{"compound": "Ga2In3BAsSb5", "space_group": "Pmm2", "method": "BEEF-vdW", "remark": "doubtful: it includes the strain energy of another functional's geometry", "energy relative to the composition-weighted average of Ga2B4AsSb5 and Ga2In4AsSb5 in their Pmm2 forms [meV per atom]": 60.98}